Computed values

[HSE06 on r2SCAN geometries] amorphous InGaZnO4 quenched at 270 K/ps, Ga atom (bonded to 4 O; 3.15 Å from the defect) at interstitial H (charge -1; as a hydroxyl; nearest metals Zn at 2.4 Å, Zn at 2.5 Å, In at 2.7 Å, In at 2.8 Å and Ga at 3.2 Å) (remark: such values missed their lab check; a learned potential made the glass; metals trap two of the electrons, and in HSE06 such forms are almost never as stable as charge +1): ⁷¹Ga quadrupole coupling constant (C_Q) = 16.3 MHz